Simulation summary

When a cadmium-on-lanthanum substitution in fergusonite lanthanum orthoniobate (C2/c, #15) (1 in 4) is calculated with r²SCAN, the lattice constant a is 7.852 Å, the lattice constant b is 11.41 Å, the lattice constant c is 5.547 Å, the mean distance from the doped site to its 8 nearest neighbours is 2.460 Å and the change in volume per atom is -2.756 %.

When a gold-on-platinum substitution in Hf$_6$PtGe$_2$ (P31m, #157) (1 in 6) is calculated with DFT-LDA (remark: doubtful: it includes the strain energy of another functional's geometry), the substitution energy is 1.3 eV.

We ran r²SCAN on ordered MgAs$_{1.75}$P$_{0.25}$ (P1, #1) and found that its volume is 26 Å³ per atom.

We ran r²SCAN on Cr$_3$W$_3$Pt$_2$ (R32, #155) (remark: doubtful: it includes the strain energy of another functional's geometry) and found that its energy of formation is 0.0 eV per atom.

When an iron-on-ruthenium substitution in ruthenium monohydride (Fm$\bar{3}$m, #225) (1 in 16) is calculated with DFT-LDA, the density of states within about 0.4 eV of the Fermi level is 0.618 states/eV per atom, the spin polarisation near the Fermi level is 1.50 %, the net spin moment of the cell is 2.05 μB and the largest spin moment on one atom is 1.946 μB.

When a cadmium-on-niobium substitution in NbPt$_2$ (Immm, #71) (1 in 9) is calculated with PET-OMat-S (machine-learned potential), the substitution energy is 2.1 eV.

When the Zr$_4$ZnGaC$_2$(11$\bar{2}$0) surface (P$\bar{6}$m2, #187) (6.6 Å film) is calculated with r2SCAN+SOC, the density of states within about 0.2 eV of the Fermi level is 0.682 states/eV per atom.

When ordered GaAs$_{0.25}$P$_{0.25}$Sb$_{0.5}$ (P$\bar{1}$, #2) is calculated with r²SCAN, the density is 6.311 g/cm³, the mean distance to the nearest neighbour is 2.660 Å, the mean distance from P to its 6 nearest neighbours is 2.567 Å and the mean distance from As to its 6 nearest neighbours is 2.627 Å.